Computed values

tetragonal LaMgSn (No. 129) | r²SCAN | electronic density of states near the Fermi level (within about 0.2 eV) 0.859 states/eV per atom | free-carrier plasma energy averaged over all directions 2.583 eV | in-plane Drude plasma frequency 2.772 eV | free-carrier plasma energy in the c direction 2.158 eV | ρ × λ (directional average) 24.50 10⁻¹⁶ Ω m² | in-plane ρ_0 × λ (⊥ c) 21.98 10⁻¹⁶ Ω m²
rhombohedral AsBiGa2 (No. 160), cell parameters taken from Ga2AsSb | HSE | electronic density of states near the Fermi level (within about 0.2 eV) 0.029 states/eV per atom